DFT results

formula	system	functional	remark	result
aqueous-phase ligand exchange [Ni(H2O)6]²⁺ + C3H3N2⁻ → [Ni(C3H4N2)(OH)(H2O)4]⁺ + H2O	ligand, in any protonation state: pyrazole	LC-ωPBE-D3(BJ)/SMD//B3LYP-D4 with no outer waters	the same calculation in ωB97M-V/SMD missed its lab check; the method's mean absolute error on like measurements is 8.8 log units	log10 K_assoc at T = 25 °C 15.6
aqueous complex formation ([Pt(H2O)4]^2+ + C3H2O4^2- = [Pt(C3H2O4)(H2O)2] + 2 H2O)	ligand, in any protonation state: malonate	LC-ωPBE-D3(BJ)/SMD//B3LYP-D4 with no outer waters	the same calculation in ωB97M-V/SMD missed its lab check; the method's mean absolute error on like measurements is 8.8 log units; a structure keeps a stray imaginary mode	log10 K_assoc at T = 25 °C 26.5
[Ru(H2O)6]³⁺ + N2H4 ⇌ [Ru(N2H4)(H2O)5]³⁺ + H2O in water	ligand, in any protonation state: hydrazine	PBE0-D3(BJ)/SMD//B3LYP-D4 with 12 explicit outer waters	the same calculation in ωB97M-V/SMD missed its lab check; the method's mean absolute error on like measurements is 2.2 log units	log10 K_assoc at T = 25 °C 8.4
aqueous equilibrium [Co(HO2)2(H2O)3] + HO2⁻ ⇌ [Co(HO2)3(H2O)3]⁻	ligand, in any protonation state: peroxide	r2SCAN-D4/SMD//B3LYP-D4 with no outer waters	the same calculation in ωB97M-V/SMD missed its lab check; the method's mean absolute error on like measurements is 8.8 log units	log10 K_assoc at T = 25 °C 6.4
[CrF5(H2O)]²⁻(aq) + F⁻(aq) ⇌ [CrF6]³⁻(aq) + H2O	-	r2SCAN-D4/SMD//B3LYP-D4 with 12 explicit outer waters	the same calculation in ωB97M-V/SMD missed its lab check; the method's mean absolute error on like measurements is 1.9 log units	log10 K_assoc at T = 25 °C -2.7
equilibrium [NiF2(H2O)4](aq) + F⁻(aq) ⇌ [NiF3(H2O)3]⁻(aq) + H2O	-	r2SCAN-D4/SMD//B3LYP-D4 with no outer waters	the same calculation in ωB97M-V/SMD missed its lab check; the method's mean absolute error on like measurements is 8.8 log units	log10 K_assoc at T = 25 °C 8.9
[Ru(H2O)6]³⁺(aq) + CO3²⁻(aq) ⇌ [Ru(HCO3)(OH)(H2O)4]⁺(aq) + H2O	ligand, in any protonation state: carbonate	LC-ωPBE-D3(BJ)/SMD//B3LYP-D4 with no outer waters	the same calculation in ωB97M-V/SMD missed its lab check; the method's mean absolute error on like measurements is 8.8 log units	log10 K_assoc at T = 25 °C 33.5
the aqueous equilibrium [Co(H2O)6]²⁺ + P2O7⁴⁻ ⇌ [Co(P2O7)(H2O)4]²⁻ + 2 H2O	ligand, in any protonation state: pyrophosphate	r2SCAN-D4/SMD//B3LYP-D4 with no outer waters	the same calculation in ωB97M-V/SMD missed its lab check; the method's mean absolute error on like measurements is 8.8 log units	log10 K_assoc at T = 25 °C 28.9
[Ga(H2O)6]³⁺ + H3SiO4⁻ ⇌ [Ga(H3SiO4)(H2O)5]²⁺ + H2O in water	ligand, in any protonation state: silicate	PBE0-D3(BJ)/SMD//B3LYP-D4 with 12 explicit outer waters	the same calculation in ωB97M-V/SMD missed its lab check; the method's mean absolute error on like measurements is 2.2 log units	log10 K_assoc at T = 25 °C 6.5
[Ce(H2O)8]3+ + Cl- = [CeCl(H2O)7]2+ + H2O (aqueous)	-	ωB97M-V/SMD//B3LYP-D4 with 12 explicit outer waters	this method missed its lab check; the method's mean absolute error on like measurements is 1.8 log units	log10 K_assoc at T = 25 °C -1.5; standard reaction Gibbs energy at 25 °C 8.6 kJ mol⁻¹
CH4N2S binding to [Zn(H2O)6]²⁺ in water (giving [Zn(CH4N2S)(H2O)5]²⁺ + H2O)	ligand, in any protonation state: thiourea	PBE0-D3(BJ)/SMD//B3LYP-D4 with 12 explicit outer waters	the same calculation in ωB97M-V/SMD missed its lab check; the method's mean absolute error on like measurements is 2.2 log units; a structure keeps a stray imaginary mode	log10 K_assoc at T = 25 °C 0.0
[In(NH3)4(H2O)2]³⁺ + NH3 ⇌ [In(NH3)5(H2O)]³⁺ + H2O in water	-	ωB97M-V/SMD//B3LYP-D4 with 12 explicit outer waters	this method missed its lab check; the method's mean absolute error on like measurements is 1.8 log units	log10 K_assoc at T = 25 °C 2.6; standard reaction Gibbs energy at 25 °C -14.9 kJ mol⁻¹
the aqueous equilibrium [In(H2O)6]³⁺ + C2H4N4 ⇌ [In(C2H4N4)(H2O)5]³⁺ + H2O	ligand, in any protonation state: 3-amino-1,2,4-triazole	ωB97M-V/SMD//B3LYP-D4 with 12 explicit outer waters plus a DLPNO-CCSD(T) correction found without them	the same calculation in ωB97M-V/SMD missed its lab check; the method's mean absolute error on like measurements is 2.3 log units	log10 K_assoc at T = 25 °C 3.5
the aqueous equilibrium [In(H2O)6]³⁺ + P2O7⁴⁻ ⇌ [In(HP2O7)(OH)(H2O)3]⁻ + 2 H2O	ligand, in any protonation state: pyrophosphate	ωB97M-V/C-PCM//B3LYP-D4 with no outer waters	the same calculation in ωB97M-V/SMD missed its lab check	log10 K_assoc at T = 25 °C 71.8
the aqueous equilibrium [GaF3(H2O)3] + F⁻ ⇌ [GaF4(H2O)2]⁻ + H2O	-	LC-ωPBE-D3(BJ)/SMD//B3LYP-D4 with no outer waters	the same calculation in ωB97M-V/SMD missed its lab check; the method's mean absolute error on like measurements is 8.8 log units	log10 K_assoc at T = 25 °C 13.9
the aqueous equilibrium [Hg(NH3)4]²⁺ + NH3 ⇌ [Hg(NH3)5]²⁺	-	r2SCAN-D4/SMD//B3LYP-D4 with no outer waters	the same calculation in ωB97M-V/SMD missed its lab check; the method's mean absolute error on like measurements is 8.8 log units	log10 K_assoc at T = 25 °C -0.9